Simulation summary

formula, theory, result
protonated magnesium-substituted AlPO4 with the CHA topology, PBE-D3, magnitude of the NH3 adsorption energy 169 kJ mol⁻¹; magnitude of the H2O adsorption energy 101 kJ mol⁻¹; magnitude of the PH3 adsorption energy 73.1 kJ mol⁻¹; Df 3.4 Å
ATS-GaPO4 with incorporated Si and an H⁺ counterion, r2SCAN-D4, magnitude of the NH3 adsorption energy 120 kJ mol⁻¹; magnitude of the H2O adsorption energy 67.8 kJ mol⁻¹; magnitude of the PH3 adsorption energy 41.5 kJ mol⁻¹